DFT results

| compound | symmetry | functional | result |
|---|---|---|---|
| Sc4AsPTe2 | P2/m | r2SCAN meta-GGA | mean Bader charge (Sc) 1.62 e; mean Bader charge (As) -1.86 e; mean Bader charge (P) -2.00 e; mean Bader charge (Te) -1.31 e |
| Ti4Ni3Pd2 | C2/m | r2SCAN meta-GGA | mean Bader charge (Ti) 1.27 e; mean Bader charge (Ni) -0.85 e; mean Bader charge (Pd) -1.26 e |
| LaYAs2 | #123 | r2SCAN+rVV10 | mean Bader charge (La) 1.65 e; mean Bader charge (Y) 1.84 e; mean Bader charge (As) -1.75 e |
| TaFe4Pt | #216 | r2SCAN meta-GGA | mean Bader charge (Ta) 1.30 e; mean Bader charge (Fe) -0.04 e; mean Bader charge (Pt) -1.15 e |
| LaNi2Al | R-3m | r2SCAN meta-GGA | mean Bader charge (La) 1.38 e; mean Bader charge (Ni) -1.38 e; mean Bader charge (Al) 1.38 e |
| YbOs2 | P63/mmc | r2SCAN meta-GGA | mean Bader charge (Yb) 1.45 e; mean Bader charge (Os) -0.72 e |
| FrOs2O6 | Fd-3m | r2SCAN meta-GGA | mean Bader charge (Fr) 0.94 e; mean Bader charge (Os) 2.51 e; mean Bader charge (O) -0.99 e |
| CaScGa2Al2 | #164 | r2SCAN meta-GGA | mean Bader charge (Ca) 1.33 e; mean Bader charge (Sc) 1.39 e; mean Bader charge (Ga) -2.06 e; mean Bader charge (Al) 0.70 e |
| MgAgAs | #62 | r2SCAN meta-GGA | mean Bader charge (Mg) 1.64 e; mean Bader charge (Ag) -0.13 e; mean Bader charge (As) -1.52 e |
| KGeTaS5 | #2 | r2SCAN meta-GGA | mean Bader charge (K) 0.87 e; mean Bader charge (Ge) 1.42 e; mean Bader charge (Ta) 2.21 e; mean Bader charge (S) -0.90 e |
| Fr4US5 | #79 | r2SCAN+rVV10 | mean Bader charge (Fr) 0.81 e; mean Bader charge (U) 2.16 e; mean Bader charge (S) -1.08 e |
| Ba5AgIn2 | #140 | r2SCAN meta-GGA | mean Bader charge (Ba) 0.96 e; mean Bader charge (Ag) -1.50 e; mean Bader charge (In) -1.61 e |
| Ba2SrAg2 | #127 | r2SCAN meta-GGA | mean Bader charge (Ba) 1.01 e; mean Bader charge (Sr) 0.64 e; mean Bader charge (Ag) -1.33 e |
| Pd3Pt2Ag3 | Immm | r2SCAN meta-GGA | mean Bader charge (Pd) -0.05 e; mean Bader charge (Pt) -0.20 e; mean Bader charge (Ag) 0.18 e |
| LaMnZr2N4 | #63 | r2SCAN meta-GGA | mean Bader charge (La) 1.78 e; mean Bader charge (Mn) 1.08 e; mean Bader charge (Zr) 2.14 e; mean Bader charge (N) -1.79 e |
| Rb8H3Cl4F | #166 | r2SCAN+rVV10 | mean Bader charge (Rb) 0.82 e; mean Bader charge (H) -0.77 e; mean Bader charge (Cl) -0.85 e; mean Bader charge (F) -0.89 e |
| CePdZn | #62 | r2SCAN meta-GGA | mean Bader charge (Ce) 1.38 e; mean Bader charge (Pd) -1.20 e; mean Bader charge (Zn) -0.17 e |
| Ti2AgZn | #123 | r2SCAN meta-GGA | mean Bader charge (Ti) 1.03 e; mean Bader charge (Ag) -0.99 e; mean Bader charge (Zn) -1.06 e |
| KGdCdTe3 | #63 | r2SCAN+rVV10 | mean Bader charge (K) 0.82 e; mean Bader charge (Gd) 1.76 e; mean Bader charge (Cd) 0.45 e; mean Bader charge (Te) -1.01 e |
| CoAlCr4S8 | #216 | r2SCAN meta-GGA | mean Bader charge (Co) 0.78 e; mean Bader charge (Al) 2.34 e; mean Bader charge (Cr) 1.40 e; mean Bader charge (S) -1.09 e |
| Sr2FeInO5 | Cmc21 | r2SCAN+U | mean Bader charge (Sr) 1.59 e; mean Bader charge (Fe) 1.76 e; mean Bader charge (In) 1.87 e; mean Bader charge (O) -1.36 e |
| Rh2PdIn3 | #164 | r2SCAN meta-GGA | mean Bader charge (Rh) -0.72 e; mean Bader charge (Pd) -0.57 e; mean Bader charge (In) 0.67 e |
| TaAuZn | #129 | r2SCAN meta-GGA | mean Bader charge (Ta) 0.56 e; mean Bader charge (Au) -0.80 e; mean Bader charge (Zn) 0.24 e |
| Rh6B2P | C2/m | r2SCAN meta-GGA | mean Bader charge (Rh) -0.10 e; mean Bader charge (B) 0.19 e; mean Bader charge (P) 0.24 e |